{"compound": "β-Si3N4", "space_group": "P6_3/m, hexagonal", "system": "complex of a N vacancy and substitutional Mg on the Si site, charge 0, spin 1/2, on the N site with 3 Si at a mean 1.73 Å, about Cs symmetry, nucleus: N with 3 Si at 1.69 to 1.75 Å, 1.69 Å from the atom with the most spin", "method": "HSE", "remark": "this charge is never the stable one", "site-projected net spin of p character (PAW sphere) [electrons]": 0.042}
{"compound": "α-quartz SiO2", "space_group": "P3_221, trigonal", "system": "interstitial Cu, charge 0, spin 1/2, about C2 symmetry, nucleus: O with 2 Si at 1.60 to 1.64 Å, 3.56 Å from the atom with the most spin, mean of 2 alike", "method": "HSE", "remark": "this charge is never the stable one", "site-projected net spin of p character (PAW sphere) [electrons]": 0.006}
{"compound": "m-HfO2", "system": "substitutional Cu on the Hf site, charge -2, spin 1/2, about C1 symmetry, nucleus: O with 1 Cu at 1.93 Å and 2 Hf at 2.01 to 2.08 Å, 1.93 Å from the atom with the most spin", "method": "HSE", "site-projected net spin of p character (PAW sphere) [electrons]": 0.055}
{"compound": "monoclinic Ga2O3", "system": "complex of a Ga vacancy and substitutional Ge on the Ga site, charge -1, spin 1/2, on the Ga site with 4 O at a mean 1.84 Å and the Ga site with 4 O at a mean 1.84 Å, about Cs symmetry, nucleus: O with 4 Ga at 1.87 to 2.12 Å, 2.56 Å from the atom with the most spin, mean of 2 alike", "method": "HSE", "remark": "this charge is never the stable one", "site-projected net spin of p character (PAW sphere) [electrons]": 0.036}
{"compound": "rutile SnO2", "space_group": "P42/mnm", "system": "Fe on Sn's site, charge -1, spin 5/2, about D2h symmetry, nucleus: O with 2 Sn at 2.04 Å and 1 Fe at 2.05 Å, 2.05 Å from the atom with the most spin, mean of 2 alike", "method": "HSE", "site-projected net spin of p character (PAW sphere) [electrons]": 0.065}
{"compound": "wurtzite GaN", "space_group": "P6_3mc, hexagonal", "system": "Ga-on-N antisite, charge 0, spin 1, about C3v symmetry, nucleus: N with 4 Ga at 1.93 to 1.97 Å, 3.25 Å from the atom with the most spin, mean of 6 alike", "method": "HSE", "site-projected net spin of p character (PAW sphere) [electrons]": 0.046}
{"compound": "α-Al2O3", "space_group": "R-3c", "system": "Mg on Al's site, charge +1, spin 1, about C1 symmetry, nucleus: O with 4 Al at 1.88 to 2.04 Å, 6.87 Å from the atom with the most spin", "method": "HSE", "site-projected net spin of p character (PAW sphere) [electrons]": 0.159}
{"compound": "wurtzite ZnO", "space_group": "P63mc", "system": "Si on Zn's site next to a vacancy of Zn, charge +2, spin 1, about Cs symmetry, nucleus: O with 4 Zn at 1.95 to 1.99 Å, 3.02 Å from the atom with the most spin, mean of 2 alike", "method": "HSE", "site-projected net spin of p character (PAW sphere) [electrons]": 0.032}
{"compound": "InGaZnO4", "space_group": "P2/m", "system": "Mg on Zn's site next to Zn on Ga's site, Ga and Zn ordered in rows, charge 0, spin 1/2, about C1 symmetry, nucleus: O with 1 Ga at 1.94 Å, 1 Mg at 2.04 Å and 1 Zn at 2.08 Å, with the most spin", "method": "HSE", "site-projected net spin of p character (PAW sphere) [electrons]": 0.641}
{"compound": "monoclinic ZrO2", "space_group": "P2_1/c, monoclinic", "system": "substitutional N on the O site, charge +2, spin 1/2, on the O site with 3 Zr at a mean 2.09 Å, about C1 symmetry, nucleus: N with 1 O at 1.38 Å and 2 Zr at 2.15 to 2.26 Å, part of the defect and with the most spin", "method": "HSE", "site-projected net spin of p character (PAW sphere) [electrons]": 0.517}
{"compound": "c-In2O3", "system": "complex of an O vacancy and substitutional Mg on the In site, charge +2, spin 1/2, on the In site with 6 O at a mean 2.19 Å, about C1 symmetry, nucleus: O with 1 Mg at 2.03 Å and 3 In at 2.19 to 2.36 Å, 2.44 Å from the atom with the most spin", "method": "HSE", "site-projected net spin of p character (PAW sphere) [electrons]": 0.260}
{"compound": "HfZrO4", "space_group": "Pc", "system": "Fe on Hf's site, polar orthorhombic phase, Hf and Zr in alternate (001) planes, charge 0, spin 3, about C1 symmetry, nucleus: O with 1 Hf at 2.04 Å, 1 Fe at 2.07 Å and 1 Zr at 2.15 Å, 2.07 Å from the atom with the most spin", "method": "HSE", "remark": "a lower, rearranged state exists", "site-projected net spin of p character (PAW sphere) [electrons]": 0.140}
{"compound": "C-type Y2O3", "system": "complex of an O vacancy and an O vacancy, charge +1, spin 1/2, about C2 symmetry, nucleus: O with 4 Y at 2.18 to 2.35 Å, 5.45 Å from the atom with the most spin, mean of 2 alike", "method": "HSE", "site-projected net spin of p character (PAW sphere) [electrons]": 0.004}
{"compound": "sinoite (Si2N2O)", "system": "complex of a N vacancy and substitutional F on the O site, charge +1, spin 1/2, about C1 symmetry, nucleus: O with 2 Si at 1.61 to 1.63 Å, 1.61 Å from the atom with the most spin", "method": "HSE", "remark": "this charge is never the stable one", "site-projected net spin of p character (PAW sphere) [electrons]": 0.028}
{"compound": "wurtzite AlN", "space_group": "P63mc", "system": "N on Al's site, charge +1, spin 1/2, about Cs symmetry, nucleus: N with 1 N at 1.45 Å and 3 Al at 1.98 to 2.09 Å, 1.45 Å from the atom with the most spin, mean of 2 alike", "method": "HSE", "site-projected net spin of p character (PAW sphere) [electrons]": 0.037}